1. K4GeCS6 (space group P-62m): GGA-PBE lowest optical-branch frequency at the BZ center (negative for an imaginary mode) 31.54 cm-1, mean high-frequency relative permittivity 3.377, zero-frequency electronic refractive index (directional average) 1.838
2. tetragonal RuNi (space group P4/mmm), +1.5% uniaxial deformation along [100]: BLYP DOS within ~0.2 eV of EF 1.323 states/eV per atom, mean Fermi speed 3.903 10⁵ m/s
3. ZrVH3 (space group Cmcm): GGA-PBEsol DOS within ~0.2 eV of EF 0.528 states/eV per atom, spin polarization near the Fermi level 21.76 %, highest spin magnetic moment among all atomic sites 0.670 μ_B
4. monoclinic SiO2 (space group Cc), shear strain of +3.6% between the [100] and [010] directions: HSE06@PBE calculated bandgap 7.43 eV [lab value: unstrained SiO2 (amorphous, fused silica): band gap 9.0 eV (298 K)]
5. orthorhombic MnFeCoNi5 (space group Pmm2), under biaxial strain of -0.5% in the (001) plane: MACE-MPA-0 (machine-learned potential) E(ε) − E(0) 0.455 meV/atom, average in-plane normal stress (+ tensile, − compressive) -1.301 GPa
6. orthorhombic As2O5 (space group Fdd2): GGA-PBE (remark: doubtful: it includes the strain energy of another functional's geometry) formation energy -0.89 eV/atom [lab value: As2O5 (P212121): formation enthalpy -924.9 kJ/mol]
7. tetragonal Ba2SnO4 (space group I4/mmm), in the Ba2PbO4 lattice: HSE06@PBE calculated lowest direct bandgap 3.795 eV
8. trigonal HgCd2S2Se (space group P3m1): vdW-DF-cx formation energy -0.53 eV/atom